Calculated properties

Task: estimate the harmonic transition-state theory on RPBE//rev-vdW-DF2 result for N2O* → N2* + O* on Ni(111).
Answer: lg(k_rev/s⁻¹) at 300 °C, site-normalised, unit coverages -14.7 and base-10 logarithm of the reactive sticking coefficient at 300 °C -8.7

Q: What does harmonic transition-state theory on optB88-vdW//rev-vdW-DF2 give for the surface step TaI2* + H* ⟶ TaI* + HI* on TaSi2(10-12) terminated by Si (remark: the same calculation in rev-vdW-DF2 missed its lab check on barriers)?
A: The lg(k_rev/s⁻¹) at 300 °C, site-normalised, unit coverages is 11.9.

Task: estimate the harmonic transition-state theory on RPBE//rev-vdW-DF2 result for the reaction HCl* + O* → OH* + Cl* on Al-terminated θ-CuAl2(001) precovered with 13.7 O per nm² (1.46 nm² cell) (remark: the surface itself rearranges; the layer rearranges into a lower form than its reference; the layer has a lower arrangement that the search missed; the layer rearranges into a higher form than its reference, and a lower one may exist; may include a further rebuilding of the surface; the path may rise further; only an estimate, as no saddle converged; may be too fast, as any rise to the separated fragments isn't counted).
Answer: lg(k_rev/s⁻¹) at 300 °C, site-normalised, unit coverages -11.9

Task: estimate the harmonic transition-state theory on optB88-vdW//rev-vdW-DF2 result for CH2CH(ads) → CH2(ads) + CH(ads) on PtSi(011) with Si termination, axes b < a < c (remark: the same calculation in rev-vdW-DF2 missed its lab check on barriers; the surface itself rearranges).
Answer: lg(k_rev/s⁻¹) at 300 °C, site-normalised, unit coverages 6.2

Task: estimate the harmonic transition-state theory on optB88-vdW//rev-vdW-DF2 result for the reaction Al(CH3)3* + ScCl3* → Al(CH3)3Cl* + ScCl2* on Al/Sc-terminated Al3Sc(111) (remark: the same calculation in rev-vdW-DF2 missed its lab check on barriers; an adsorbate has partly split; a lower minimum than the products' lies just after the saddle; only an estimate, as no saddle converged).
Answer: lg(k_rev/s⁻¹) at 300 °C, site-normalised, unit coverages 10.5

Task: estimate the harmonic transition-state theory on RPBE//rev-vdW-DF2 result for the reaction N2* → 2 N* on Ir(211) precovered with 11.0 F per nm² (1.09 nm² cell) (remark: the layer rearranges into a higher form than its reference, and a lower one may exist; the barrier may be too high, as the path starts above the reactants' lowest state).
Answer: lg(k_rev/s⁻¹) at 300 °C, site-normalised, unit coverages 7.1

Task: estimate the harmonic transition-state theory on RPBE//rev-vdW-DF2 result for CH3Cl(a) → CH3(a) + Cl(a) on the Si-terminated (111) face of TiSi2, Strukturbericht C54.
Answer: lg(k_rev/s⁻¹) at 300 °C, site-normalised, unit coverages -4.7 and base-10 logarithm of the reactive sticking coefficient at 300 °C -12.3

Q: What does harmonic transition-state theory on r²SCAN+rVV10//rev-vdW-DF2 give for the reaction NH* → H* + N* on Al/Ni-terminated NiAl(110) precovered with 10.7 O per nm² (0.94 nm² cell) (remark: the same calculation in rev-vdW-DF2 missed its lab check on clean surfaces' barriers; the surface itself rearranges)?
A: The lg(k_rev/s⁻¹) at 300 °C, site-normalised, unit coverages is 1.2.